Calculated properties

According to r2SCAN+rVV10, a shorted capacitor of polar (Pca21) Hf0.5Zr0.5O2 (001) between Pt(111) electrodes (8 cation planes thick, ordered alloy, fcc Pt strained to fit the film, abrupt single-domain model, polarization counted from cubic fluorite, polarized from bottom to top, with one O moved from the film's outermost layer into the electrode at the bottom interface, one per 53 Å², neutral cell, planes counted from the interface that the polarization points away from) (remark: not checked against measurements; the electrode is strained by up to 5.7%; an electrode reconstructed) has an average cation Bader charge in cation layer 1 of 2.58 e, an average cation Bader charge in cation layer 2 of 2.67 e, an average cation Bader charge in cation layer 3 of 2.67 e, an average cation Bader charge in cation layer 4 of 2.67 e, an average cation Bader charge in cation layer 5 of 2.67 e and an average cation Bader charge in cation layer 6 of 2.68 e.

At the r2SCAN meta-GGA level, monoclinic (P21/c) Hf0.5Zr0.5O2 with Ce on 6.25% of the cation sites (clamped to the polar phase's (001) plane at -3% biaxial strain, in its own lowest orientation, one quasi-random Hf15Zr15Ce2O64 cell) (remark: not checked against measurements) shows a mean static dielectric constant at fixed strain of 18.7, a static ε^S33 in the film frame, long axis along the normal and twofold axis in the plane of 16.2, a direction-averaged optical permittivity of 4.84, a smallest principal component of the clamped static dielectric tensor of 15.9, a second-largest principal static permittivity at constant strain of 19.5 and a maximum principal static dielectric constant, strain-clamped of 20.8.